Compound & Space group & Functional & Volume per atom [Å^3/atom] \\
\hline
MoGaZn2O5 & P6_3/mmc, No. 194 & r2SCAN+U & 11.5 \\
RuCa3NaO6 & R-3c, No. 167 & r2SCAN meta-GGA & 12.4 \\
KSiB3 & R-3m, No. 166 & r2SCAN meta-GGA & 12.9 \\
Gd2RuO5 & C2/m & r2SCAN+rVV10 & 13.5 \\
NiCuCaTe3 & Cmcm, No. 63 & r2SCAN meta-GGA & 23.7 \\
IrCrSi2 & P2_1/c, No. 14 & r2SCAN meta-GGA & 13.5 \\
In12CuLa4 & Im-3m, No. 229 & r2SCAN meta-GGA & 25.9 \\
SrCuIn5 & I4mm & r2SCAN meta-GGA & 25.5 \\